First-principles data

PBEsol predicts that YPdAuAg (I-4m2) has a lowest zone-center optical phonon frequency (negative if imaginary) of 99.54 1/cm, a phonon-induced electrical resistivity parallel to the basal plane at 300 K of 9.619 uOhm cm, a c-axis ρe-ph at 300 K of 12.65 uOhm cm, an electron-phonon coupling parameter of 0.176 and a mean free path of electrons at 300 K of 17.31 nm.

HSE06 gives chalcopyrite silver gallium telluride (-2.25% uniaxial strain along [110], other dimensions held) a lowest zone-center optical phonon frequency (negative if imaginary) of 30.88 1/cm.

vdW-DF-C09 predicts that Ir3Cu (P4/mmm) has a lowest zone-center optical phonon frequency (negative if imaginary) of 110.2 1/cm.

PBEsol gives InAl2BAs4 (P3m1) a lowest zone-center optical phonon frequency (negative if imaginary) of 40.39 1/cm.

r²SCAN gives germanium diphosphide (Pa-3) (at 8 GPa) a lowest zone-center optical phonon frequency (negative if imaginary) of 102.7 1/cm.

EAM (force field) gives 4H-silver (+2.4% uniaxial strain along [11-20], other dimensions held) a lowest zone-center optical phonon frequency (negative if imaginary) of 48.91 1/cm.

r²SCAN predicts that Rb2PdF5 (P4/mmm) (+2.4% biaxial strain in the (100) plane) has a lowest zone-center optical phonon frequency (negative if imaginary) of 44.97 1/cm.

PBEsol gives sodium bismuth titanate (P4mm) a lowest zone-center optical phonon frequency (negative if imaginary) of 72.18 1/cm.

PET-OMat-S (machine-learned potential) predicts that Fe3CuNi2Ge2 (Fmmm) has a lowest zone-center optical phonon frequency (negative if imaginary) of 75.83 1/cm.

PBEsol predicts that orthorhombic palladium monosilicide (-2% biaxial strain in the (001) plane) has a lowest zone-center optical phonon frequency (negative if imaginary) of 102.3 1/cm.

SevenNet-0+D3(BJ) (machine-learned potential) predicts that ThCdNAs (R-3m) (-0.75% uniaxial strain along [11-20]) has a lowest zone-center optical phonon frequency (negative if imaginary) of 56.03 1/cm.

PBEsol predicts that beta-CdAg2I4 (I-42m) has a lowest zone-center optical phonon frequency (negative if imaginary) of 31.85 1/cm.

PET-OMat-S (machine-learned potential) predicts that BaMgZrSe4 (P4/nbm) (+2.4% biaxial strain in the (001) plane, other dimensions held) has a lowest zone-center optical phonon frequency (negative if imaginary) of 36.01 1/cm.

PBEsol gives ScCuPb (F-43m) a lowest zone-center optical phonon frequency (negative if imaginary) of 161.0 1/cm.

HSE06 gives Ti2MoGa (P4/mmm) a lowest zone-center optical phonon frequency (negative if imaginary) of 161.8 1/cm.

MACE-MPA-0 (machine-learned potential) gives CdGaAsO (R3m) a lowest zone-center optical phonon frequency (negative if imaginary) of 50.90 1/cm.

PBEsol predicts that K2NiF4-type barium orthostannate (+2% uniaxial strain along [110], other dimensions held) has a lowest zone-center optical phonon frequency (negative if imaginary) of 76.81 1/cm, an average ε∞ of 4.408 and a directionally averaged long-wavelength refractive index of 2.100.

PBEsol gives NaAg4Br5 (I4/mmm) (+1.6% biaxial strain in the (001) plane) a lowest zone-center optical phonon frequency (negative if imaginary) of 18.49 1/cm.

PBE0-1/3 gives Sn3Si2Ge (Imm2) (-1% biaxial strain in the (001) plane) a lowest zone-center optical phonon frequency (negative if imaginary) of 68.92 1/cm.

rev-vdW-DF2 predicts that half-Heusler ScRhTe (+1.5% biaxial strain in the (001) plane) has a lowest zone-center optical phonon frequency (negative if imaginary) of 163.3 1/cm.

PBEsol gives Ti3AlC (Pm-3m) (-1.2% biaxial strain in the (001) plane) a lowest zone-center optical phonon frequency (negative if imaginary) of 226.0 1/cm.

PET-OMAD-S (machine-learned potential) predicts that Zr4V2CN5 (P3m1) has a lowest zone-center optical phonon frequency (negative if imaginary) of 69.63 1/cm.

HSE06+D3(BJ) predicts that In2Se5S (P1) (+2% uniaxial strain along [001], other dimensions held) has a lowest zone-center optical phonon frequency (negative if imaginary) of 37.33 1/cm.

HSE06 gives Ba2OsBiO6 (R-3) (+1.5% uniaxial strain along [1-100]) (remark: not the ground state) a lowest zone-center optical phonon frequency (negative if imaginary) of 55.89 1/cm.

r²SCAN gives BaSe2S (Cc) (remark: doubtful: it relaxed to a cell whose proportions differ from the given one's by over 8%) a lowest zone-center optical phonon frequency (negative if imaginary) of 31.88 1/cm.

SevenNet-0+D3(BJ) (machine-learned potential) gives ZnAl2SnO6 (P-3m1) a lowest zone-center optical phonon frequency (negative if imaginary) of 47.29 1/cm.

SevenNet-0+D3(BJ) (machine-learned potential) gives In2Bi2Se5 (P-3m1) (-4.5% biaxial strain in the (0001) plane) a lowest zone-center optical phonon frequency (negative if imaginary) of 19.82 1/cm.

PBEsol gives CaCo2Si2 (I4/mmm) (+2.4% biaxial strain in the (001) plane) a lowest zone-center optical phonon frequency (negative if imaginary) of 204.6 1/cm.

HSE06 gives HfMoCo4 (F-43m) a lowest zone-center optical phonon frequency (negative if imaginary) of -133.0 1/cm.

r²SCAN gives ordered Zn0.5Hg0.5S (Pmn2_1) (+0.75% biaxial strain in the (001) plane) a lowest zone-center optical phonon frequency (negative if imaginary) of 15.83 1/cm.

PET-OMat-S (machine-learned potential) predicts that Li2TlSbBr6 (R-3) has a lowest zone-center optical phonon frequency (negative if imaginary) of 27.98 1/cm.

r²SCAN gives ordered Sc0.375In0.375Ga0.25N (P2/m) (-2.4% biaxial strain in the (010) plane) a lowest zone-center optical phonon frequency (negative if imaginary) of 94.63 1/cm, an average ε∞ of 8.247 and a directionally averaged long-wavelength refractive index of 2.872.